| crystal | method | remark | result |
|---|---|---|---|
| reaction of SiH₂I₂ with SiHCl₃ to form SiH₂ISiCl₃ and HI in the gas phase | ωB97M-V//ωB97X-D3(BJ) | not checked against measurements | ΔrH(298 K) 75.2 kJ/mol; Gibbs free energy of the products relative to the reactants at 100 °C and 1 bar 80.0 kJ/mol; Gibbs free energy of the products relative to the reactants at 200 °C and 1 bar 81.8 kJ/mol; Gibbs free energy of the products relative to the reactants at 300 °C and 1 bar 83.7 kJ/mol; Gibbs free energy of the products relative to the reactants at 400 °C and 1 bar 85.5 kJ/mol |
| gas-phase reaction between Al(CH₃)₂Cl and GeH₂ yielding the insertion product Al(GeH₂CH₃)(CH₃)Cl | CCSD(T)//ωB97X-D3(BJ) | - | ΔrH(298 K) -168.8 kJ/mol |
| gas-phase ligand exchange between WH₂F₄ and BH₃ to form WH₃F₃ and BH₂F | r²SCAN-D4//ωB97X-D3(BJ) | not checked against measurements | ΔrH(298 K) -45.6 kJ/mol |
| protolytic elimination of HBr from W(OH)₃Br₂ + H₂O to form W(OH)₄Br in the gas phase | ωB97M-V//ωB97X-D3(BJ) | this method missed its lab check on transition metals' reaction enthalpies; strong spin-orbit coupling is left out | ΔrH(298 K) 9.9 kJ/mol; Gibbs free energy of the products relative to the reactants at 100 °C and 1 bar 11.8 kJ/mol; Gibbs free energy of the products relative to the reactants at 200 °C and 1 bar 11.8 kJ/mol; Gibbs free energy of the products relative to the reactants at 300 °C and 1 bar 11.7 kJ/mol; Gibbs free energy of the products relative to the reactants at 400 °C and 1 bar 11.4 kJ/mol |
| the gas-phase insertion RuCl4 + SiF2 → Ru(SiClF2)Cl3 | PW6B95-D3(BJ)//ωB97X-D3(BJ) | the same calculation in ωB97M-V missed its lab check on transition metals' reaction enthalpies; a ground state's spin is unsure | ΔrH(298 K) -268.0 kJ/mol |
| protolytic elimination of HCl from GeCl₄ + CH₃C(O)OH to form GeCl₃OC(CH₃)(O) in the gas phase | PW6B95-D3(BJ)//ωB97X-D3(BJ) | - | ΔrH(298 K) 31.4 kJ/mol |
| the gas-phase ligand exchange Ta(CH3)3Cl2 + AlCl3 → Ta(CH3)2Cl3 + Al(CH3)Cl2 | PBE0-D3(BJ)//ωB97X-D3(BJ) | not checked against measurements | ΔrH(298 K) -18.9 kJ/mol |
| SnCl₂ + GeH₃ → SnCl + GeH₃Cl (abstraction, gas phase) | PBE0-D3(BJ)//ωB97X-D3(BJ) | - | ΔrH(298 K) -7.7 kJ/mol |